Simulation summary

Crystal  Space group  Functional  DOS within ~0.2 eV of E_F [states/eV per atom]
tetragonal SrCaAg2  No. 123  TPSS  0.763
tetragonal Nb3IrPt2  No. 123  MS0  0.622